Calculated properties

rev-vdW-DF2 predicts that adsorbed MoCl4 on Mo(321) with preadsorbed Si at 5.4 atoms/nm² (surface cell area 1.11 nm²) (remark: it may split as it lands) has a nearest surface Si distance from adsorbate Mo of 2.52 Å, a shortest bond from adsorbate Mo to surface Mo of 2.79 Å, a nearest surface Si distance from adsorbate Cl of 2.21 Å, a nearest surface Mo distance from adsorbate Cl of 2.46 Å and a maximum Mo-Cl bond length within the adsorbate of 2.64 Å.